TaNb₃V₂N₆ (P3m1, No. 156) by r²SCAN => unit-cell edge length a 2.891 angstrom, c 16.80 angstrom, density 8.812 g/cm³, mean nearest-neighbour (NN) spacing 2.169 angstrom, min. Ta–1NN distance 2.205 angstrom, maximum distance from Ta to its first-shell neighbors 2.207 angstrom
MgCuPCl (Pmm2) by LAK => mean density of states in a window of roughly ±0.2 eV centred on EF 0.218 states/eV per atom, mean Fermi velocity ⟨vF⟩ 4.926 10⁵ m/s
Sr2ZrSnO6 (Pmm2) by rigid-ion Morse (force field) (remark: doubtful; without LO-TO splitting) => highest Γ-point phonon frequency 917 cm^-1
ordered MnSi₀.₂₅Ge₀.₇₅ (R3, No. 146), biaxial ε∥ = +3%, (112̄0) plane by PBE => c 8.333 angstrom, density 7.130 g/cm³, mean nearest-neighbour (NN) spacing 2.415 angstrom, min. Ge–1NN distance 2.403 angstrom, maximum distance from Ge to its first-shell neighbors 3.018 angstrom, lattice strain perpendicular to the (112̄0) planes -2.035 %
CdZnBr4, sheet by PBE => ionization energy 7.0 eV
NbW₂ (I4/mmm, No. 139) by PBEsol => basal-plane ρλ 8.741 10⁻¹⁶ Ω m², out-of-plane (c-axis) ρλ product 10.27 10⁻¹⁶ Ω m²
ScMoC2 (P63/mmc) by PBEsol => calculated bandgap energy 0.0 eV
ordered Al₀.₁₂₅In₀.₈₇₅P (P6̄m2, No. 187) by PBE+D3(BJ) => formation enthalpy 0.3 eV atom⁻¹
WC-type niobium nitride, under 3 GPa by r²SCAN => volume change -0.895 %
NaCrSe₂ (R3̄m, No. 166) by LDA (remark: doubtful) => hole conductivity effective mass (directional harmonic mean) 2.667 mₑ
Al₅PAs₃Sb (R3m, No. 160) by PBEsol => shear sound speed (polycrystalline) 3.229 km/s, ΘD (elastic) 373.4 K
AuAlSe₂ (P3̄m1, No. 164) by PBEsol => volume 20 Å³ per atom